{"formula": "A15 Nb₃Te", "xc": "vdW-DF3-opt1", "near-Fermi-level density of states (DOS, window half-width ≈ 0.4 eV) [states/eV per atom]": 0.542}
{"formula": "Be₆Mn₈Si₆O₂₄SeS", "sg": "P23, #195", "xc": "DFT (PBEsol)", "remark": "not the ground state", "ΔEf [eV per atom]": -2.24}